Compound & Space group & System & Method & Remark & Result \\
\hline
Al4Ho5 & P63/mcm & - & r2SCAN meta-GGA & - & mean ε2 of the transitions between bands from 800 to 2500 nm 45.9; mean absorption of a small sphere in water from 700 to 1350 nm 4.7 μm² per μm³; mean absorption of a small sphere in water from 400 to 700 nm 23.8 μm² per μm³ \\
Br4Cl2GeHf & P1 & gap: HSE06 & the Bethe-Salpeter equation (on r²SCAN's bands, from HSE06's gap) & - & photon energy of the first bright exciton (counted from HSE06's gap) 2.92 eV \\
Co2Fe3Se13 & C2/c & - & r2SCAN meta-GGA & - & formation energy -0.23 eV/atom \\
O4SnTi & Pmma & - & r²SCAN+U & - & shear modulus 53.8 GPa; Young's modulus 147 GPa \\
YAM (yttrium aluminium monoclinic) & - & - & r²SCAN0 & - & calculated band gap 7.17 eV \\
Ga6LiSi & R-3m & (11-20)-oriented surface & r²SCAN+rVV10 & - & work function 4.39 eV \\
MgS2 & Pnnm & - & r2SCAN meta-GGA & with a line 97% as strong at 300 cm⁻¹ & frequency of the strongest infrared line 270 cm⁻¹ \\
cubic CdO2 & Pa-3 & (100) surface & DFT (PBEsol) & - & ionization potential 4.72 eV \\